First-principles data

## ZrTiAs2Br2 [P2/m], sheet, 2 layers
PBE+D3(BJ) results
mean nearest-neighbor separation: 2.587 Å
thickness between the outermost atoms: 9.579 Å
average interlayer distance d: 6.189 Å

## Li (metallic lithium) [Fm-3m, cubic]
PBE results
density of states within about 0.2 eV of the Fermi energy: 0.497 states/eV per atom
mean Fermi speed: 7.979 10⁵ m/s

## RuNiCu3 [I4mm, tetragonal]
MACE-MPA-0 (machine-learned potential) results
lowest zone-centre optic mode frequency (negative when imaginary): 94.95 cm-1

## SbTaS2Se2 [P-6m2, hexagonal], I-for-S substitution, 12.5% I
PBE+D3(BJ) results
density of states within about 0.4 eV of the Fermi energy: 0.537 states/eV per atom

## beta-Sn3N4 [P63/m], (0001) surface, 6.9 Å film
HSE06 results
theoretical minimum direct band gap: 1.204 eV
experiment: bulk Sn3N4 (γ, spinel, Fd-3m): band gap = 1.55 eV

## monoclinic InGaO3 [C2/m], (100) surface, 12.7 Å film
PBEsol results
mean nearest-neighbor separation: 1.906 Å
film thickness t from the outermost nuclear positions: 10.62 Å
separation of the closest pair of atoms: 1.822 Å

## K2H4PN [Pm]
r²SCAN results
formation energy per atom: -0.37 eV/atom

## (0001)-oriented β-silicon nitride surface [P6_3/m, hexagonal], 4.4 Å film
optB88-vdW results
VBM depth below vacuum: 5.97 eV

## ordered Hf0.5Ti0.5SSe [Pm, monoclinic]
LDA results
cell volume per atom: 20.5 Å³/atom

## InAlN2 [R3m]
HSE06+D3(BJ) results
theoretical largest energy gap near the Fermi level: 1.946 eV
theoretical gap between the highest occupied and lowest unoccupied levels: 1.946 eV
experiment: Al0.5In0.5N (alloy, wurtzite, P63mc): optical gap = 2.56 eV (film, sputtered on sapphire, degenerate n-type 10^20-10^21 cm-3, Burstein-Moss shifted)

## Al2SeS [P63mc], sheet, 2 layers
optB88-vdW results
remark: doubtful
VBM depth below vacuum: 6.19 eV

## (11-20)-oriented ZnGeCSe surface [R3m, rhombohedral], 5.3 Å film
vdW-DF2 results
remark: doubtful: it includes the strain energy of another functional's geometry
surface formation energy: 0.41 J m⁻²

## Sc2YInAl2N6 [P1, triclinic]
HSE03 results
theoretical largest energy gap near the Fermi level: 3.323 eV
theoretical gap between the highest occupied and lowest unoccupied levels: 3.323 eV

## (10-10)-oriented wurtzite indium(III) nitride surface [P6_3mc, hexagonal], 12.3 Å film
PET-OMAD-S (machine-learned potential) results
surface formation energy: 1.33 J m⁻²

## PbSi2C3 [Imm2], (100) surface, 4.9 Å film
PW91 results
E_vac − EF: 4.43 eV

## 3R-MoSSe [R3m], sheet, 1 layer
HSE06@PBE results
remark: doubtful
VBM depth below vacuum: 5.42 eV

## MgO (magnesia) [Fm-3m, cubic], (001)-oriented surface, 12.6 Å film
SCAN results
theoretical minimum direct band gap: 4.262 eV
experiment: bulk MgO (rock-salt, Fm-3m): band gap = 7.8 eV (approximate)

## Hf2ZrS6 [R-3, rhombohedral], 2D slab, 2 layers
PBE+D3(BJ) results
EA: 5.26 eV

## (110)-oriented Nb5CN4 surface [I4/m, tetragonal], 19.7 Å film
PBEsol results
surface formation energy: 1.81 J m⁻²

## SnGeSTe [R3m], neutral Te vacancy, 28-atom cell
LDA results
theoretical gap between the highest occupied and lowest unoccupied levels: 0.000 eV

## ordered Ta0.5Nb0.5Te4 [P422, tetragonal]
PBEsol results
lattice constant a: 6.507 Å
c-axis lattice parameter: 6.800 Å
D_calc: 7.466 g/cm³
mean nearest-neighbor separation: 2.870 Å
avg. distance from Te to its 5 NNs: 3.048 Å

## R-niobia [C2/m, monoclinic]
PBE results
remark: doubtful: it includes the strain energy of another functional's geometry
formation energy per atom: -2.67 eV/atom
experiment: Nb2O5 (phase not stated): formation enthalpy = -1896.5 kJ/mol

## (100)-oriented alpha-cristobalite silicon dioxide surface [P4_12_12, tetragonal], 5.0 Å film
r²SCAN results
theoretical band gap Eg: 6.63 eV
experiment: bulk SiO2 (amorphous, fused silica): band gap = 9.0 eV (298 K)

## SnSiO4 [Cmmm], N substituting for O (3-fold site), 1 in 16
HSE06@PBE results
theoretical gap between the highest occupied and lowest unoccupied levels: 2.378 eV
total magnetic moment per cell: 1 μ_B
largest atomic spin magnetic moment: 0.271 μ_B